Computed values

Compound & Symmetry & Theory & Remark & net spin moment [μB/atom] \\
\hline
Cu3Ni2Li & P4mm, tetragonal & r2SCAN+rVV10 & the magnetic order is undecided & 0.2 \\
Ga7Cu8BO16 & P1, triclinic & r²SCAN & - & 0.0 \\
Ir7HfN16 & P1, triclinic & r²SCAN & - & 0.0 \\
CrNb8Lu7C16 & P-1, triclinic & r²SCAN & the magnetic order is undecided & 0.0 \\
NbHfGe & Pnma, orthorhombic & r²SCAN & - & 0.0 \\
Ti5Si4 & P41212, tetragonal & GGA-PBEsol & - & 0.0 \\
Ru4TaHf3 & Im-3m, cubic & r²SCAN & - & 0.0 \\
SnZnY & P63/mmc, hexagonal & r²SCAN & - & 0.0 \\
Nb3NiSe6 & P6322, hexagonal & r²SCAN & - & 0.0 \\
ordered Bi2Te2.5S0.5 & R-3m, rhombohedral & HSE06+D3 & - & 0.0 \\
norbergite-type Fe3BO6 & - & r2SCAN+U & - & 0.0 \\
La2Rh3Cu & R-3m & r²SCAN & - & 0.0 \\
Al2Na7Sb5 & P21/m, monoclinic & r2SCAN+rVV10 & - & 0.0 \\
HgY4S2 & Cmcm, orthorhombic & GGA-PBEsol & - & 0.0 \\
Tm2BaO4 & Cmcm, orthorhombic & r²SCAN & 4f moments left out & 0.0 \\
Ag2Mg4Sr & P42/mnm, tetragonal & r2SCAN+rVV10 & - & 0.0 \\
Ga3In2La3O12 & Ia-3d, cubic & r2SCANh & - & 0.0 \\
SnTiPb18O22 & I4, tetragonal & HSE06+D3 & - & 0.0 \\
Al4FeMn & Cmmm, orthorhombic & r²SCAN & - & 0.0 \\
zinc-blende VAs & - & r2SCAN+rVV10 & - & 1.0 \\
Sr16Si7O29(NO3) & P1 & r2SCAN0 & the magnetic order is undecided & 0.0 \\
MgSeO4 & Cmcm & r2SCAN+rVV10 & - & 0.0 \\
Sc3C & P-3m1, trigonal & r²SCAN & the magnetic order is undecided & 0.1 \\
Si2BP & I-42d, tetragonal & HSEsol & - & 0.0 \\